Crystal	Space group	System	Theory	Result
FeTe	Cmme	double counting: fixed, bands: r2scan, kelvin: 600	r2SCAN+DMFT at 600 K with a fixed double counting	resistivity's change with a tenth of the assumed scattering rate 2 %; paramagnet's power factor at 600 K by DMFT 0.4 μW/(cm K²); paramagnet's electronic thermal conductivity at 600 K by DMFT 3.1 W/(m K)
Cr2Rh4Ga7	R-3m	double counting: fixed, bands: r2scan, kelvin: 600	r2SCAN+DMFT at 600 K with a fixed double counting	resistivity's change with a tenth of the assumed scattering rate 12 %; paramagnet's power factor at 600 K by DMFT 2.9 μW/(cm K²); paramagnet's electronic thermal conductivity at 600 K by DMFT 10.7 W/(m K)
BaTiHO2	P4/mmm	double counting: following, bands: r2scan, kelvin: 600	r2SCAN+DMFT at 600 K	resistivity's change with a tenth of the assumed scattering rate 40 %; paramagnet's electronic thermal conductivity at 600 K by DMFT 6.1 W/(m K)
MnFeCoAl2B2	P2/m	double counting: fixed, bands: r2scan, kelvin: 600	r2SCAN+DMFT at 600 K with a fixed double counting	resistivity's change with a tenth of the assumed scattering rate 40 %; paramagnet's electronic thermal conductivity at 600 K by DMFT 7.3 W/(m K)